First-principles data

Cu$_{3}$SbSe$_{4}$ (#121), after r2SCAN structural relaxation by r²SCAN + Boltzmann transport with a constant mean free path (remark: not checked against measurements) → [ρ(B) − ρ(0)]/ρ(0) (orbital, B ⊥ J, mean of three axes, Bλ = 100 T nm) 2.2 %, [ρ(B) − ρ(0)]/ρ(0) (orbital, B ⊥ J, mean of three axes, Bλ = 1000 T nm) 69 %, orbital contribution to the longitudinal magnetoresistance at Bλ = 100 T nm, averaged over x, y and z 1.9 %, orbital contribution to the longitudinal magnetoresistance at Bλ = 1000 T nm, averaged over x, y and z 29 %
gas-phase dissociation GaCl(NMe3) → Ga(NMe3) + Cl by PBE0-D3(BJ)//ωB97X-D3(BJ) (remark: not checked against measurements) → BDE(0 K) 4.77 eV
amorphous Si3N4 with 4.3 NH2 and 4.3 NH per nm², reaction [C5HF6O2]* + Ru(EtCp)2 → EtCp* + [C5HF6O2]Ru(EtCp) (Ru(EtCp)2 = bis(ethylcyclopentadienyl)ruthenium) at a full inhibitor layer of hexafluoroacetylacetone (enol) (bound by Hhfac + NH2* → C5HO2F6* + NH3; 1.7 per nm²), less one molecule per cell,, 1.16 nm² cell, gas at 10 Pa by transition-state theory on optB88-vdW//r²SCAN+rVV10 (remark: not checked against measurements; from a constrained structure, not a true saddle; its edge-sharing tetrahedra may be unusually reactive; one patch of a glass that a learned potential made; the final products' energy is unknown; the slab has a lower form; with estimated vibrations) → log10 of the net rate per site in s⁻¹ at 150 °C, ignoring competing reactions -54.2, log10 of the net rate per site in s⁻¹ at 250 °C, ignoring competing reactions -42.3, log10 of the net rate per site in s⁻¹ at 350 °C, ignoring competing reactions -35.7
a-In–Ga–Zn–O with cation ratio In:Ga:Zn = 10:1:1, O atom (bonded to 3 In and 1 Ga; 2.89 Å from the defect) at interstitial H (charge -1; as a hydroxyl; nearest metals Ga at 2.4 Å, In at 2.8 Å, In at 3.0 Å, In at 3.1 Å and In at 3.1 Å) by r2SCAN meta-GGA (remark: not checked against measurements; a learned potential made the glass; metals trap two of the electrons, and in HSE06 such forms are almost never as stable as charge +1; includes a lasting rearrangement of the glass; without the cell's charged background, about 0.2 eV higher per unit of positive charge; with the core hole its sign may differ) → initial-state O 1s binding energy relative to the average for oxygen in the defect-free film 0.40 eV, O 1s BE shift (initial state only, same atom, defective minus pristine) -0.03 eV
cobalt monosilicide (#198), free-standing (100) slab, 1.1 nm thick,, film of 20 atomic layers, two mixed Co/Si surfaces cut 0.87 Å above the underlying Co/Si layer, top surface covered with an ordered hydrogen adlayer of 5.2 atoms nm⁻² by r2SCAN meta-GGA (remark: magnetic here, unlike the bulk, perhaps spuriously) → H height above the topmost atom of the film 1.12 angstrom, closest contact distance from adsorbed hydrogen to any silicon atom 1.66 angstrom, closest contact distance from adsorbed hydrogen to any cobalt atom 1.67 angstrom
Y substituting for Hf at the 180° domain wall on (010) in ferroelectric orthorhombic (Pca2_1) Hf$_{0.5}$Zr$_{0.5}$O$_{2}$, with the tetragonal pattern kept and the polar layers in register, cations ordered in planes that alternate along c, at +1% biaxial strain across the polar axis, charge -1, defect at (0, 0, 0) of the non-polar parent's cell, one defect per 53 Å² of wall, wall moving with oxygen staying in its cation tetrahedron by PBEsol on r²SCAN+rVV10 geometries (remark: not checked against measurements; uncorrected for its images' field, which can attract the wall) → overall DW propagation barrier across the defect site (easier direction) 0.292 eV, overall activation energy for the domain wall to cross the defect, harder direction 0.300 eV
Mo(111) with adsorbed SiHCl$_{2}$ by RPBE//rev-vdW-DF2 (remark: the same calculation in rev-vdW-DF2 missed its lab check; some starts fell apart, so it may be short-lived) → formation energy referenced to gas-phase HCl, SiH$_{4}$ and H$_{2}$ -2.90 eV
amorphous Al2O3 with 7.2 OH per nm², reaction [C2H5O]* + Mo(CO)6 → [C2H5O]Mo(CO)5* + CO at a full inhibitor layer of ethanol (bound by EtOH + OH* → C2H5O* + H2O; 5.4 per nm²), 1.11 nm² cell, gas at 10 Pa by transition-state theory on optB88-vdW//r²SCAN+rVV10 (remark: not checked against measurements; one patch of a glass that a learned potential made; the slab has a lower form; with estimated vibrations) → log10 of the net rate per site in s⁻¹ at 150 °C, ignoring competing reactions -13.1, log10 of the net rate per site in s⁻¹ at 250 °C, ignoring competing reactions -10.7, log10 of the net rate per site in s⁻¹ at 350 °C, ignoring competing reactions -9.0
In-Ga-O in the amorphous phase (In:Ga at. ratio 3:1), O atom (bonded to 3 In and 1 Ga; 2.79 Å from the defect) at an O vacancy holding one H (charge +1; as H on metal; the missing O was bonded to 4 In; nearest metals In at 2.1 Å, In at 2.2 Å, In at 2.3 Å, In at 3.0 Å and Ga at 3.3 Å) by HSE06 on r²SCAN geometries (remark: such values missed their lab check; a learned potential made the glass) → NQCC C_Q for ¹⁷O 3.25 MHz
Co_5 cluster on 1L-WSe$_{2}$, lowest total energy among the structures sampled, no cluster-surface reaction by DFT (PBEsol) (remark: the same calculation in r2SCAN+rVV10 missed its lab check; rests on an intact structure that is metastable against reacting with the surface) → cluster binding energy per atom vs. separated adatoms on the surface (positive = bound) 0.73 eV, E_(N−1) + E$_{1}$ − E$_{N}$ (adsorbed clusters and isolated adatom) 0.80 eV, formation energy per atom relative to the bulk metal 2.39 eV, per-atom atomization energy of the supported cluster, to free atoms and the bare surface 3.43 eV, fragmentation energy into adsorbed clusters of 3 and 2 atoms 1.49 eV
InF$_{3}$ (01$\bar{1}$2), reaction InBr2* + F* + SiBr4(g) → InBr3* + SiFBr3(g) at a top In atom (originally bonded to 6 F), surface unit cell of 1.17 nm² by r²SCAN+rVV10 (remark: not checked against measurements; a state may be metastable) → ΔE of ligand uptake -0.52 eV
aqueous Si–N bond cleavage in Si(NH$_{2}$)$_{3}$-NH$_{2}$ (Si3N4 cluster model) by H2O with the assistance of H$_{2}$SO$_{4}$, reactants plus 3 explicit H2O, preformed etchant complex conc. 1 M, associative mechanism by PBE0-D3(BJ)/SMD//B3LYP-D4 (remark: this method missed its lab check; in ωB97M-V/SMD it lies below a neighboring minimum, so is no barrier from that side) → Gibbs free energy of the second transition state (H transfer) relative to the separated reactants at 25 °C -77.7 kJ mol⁻¹